Simulation summary

amorphous In-Zn oxide (In:Zn = 2:1), In atom (neighbours O at 2.05, 2.08 and 2.13 Å; nearest metal Zn at 3.13 Å; 3.08 Å from the defect) with the most spin in its sphere at an O vacancy holding one H (charge 0; as H on metal; the missing O was bonded to 2 In and 2 Zn; nearest metals Zn at 1.8 Å, Zn at 2.1 Å, In at 2.5 Å, In at 2.8 Å and In at 3.1 Å) | LAK on r2SCAN geometries (remark: not checked against measurements; a learned potential made the glass; it may ionize in a larger cell; the isotropic part lacks core polarization; this form is never the stable one in HSE06) | ¹¹⁵In hyperfine tensor average (A<sub>xx</sub> + A<sub>yy</sub> + A<sub>zz</sub>)/3: 4256 MHz | ¹¹⁵In A-tensor principal value (smallest by absolute value): 4165 MHz | principal hyperfine parameter A<sub>ii</sub> of ¹¹⁵In (second largest in magnitude): 4168 MHz | A<sub>max</sub>(¹¹⁵In) (hyperfine principal value of largest magnitude): 4437 MHz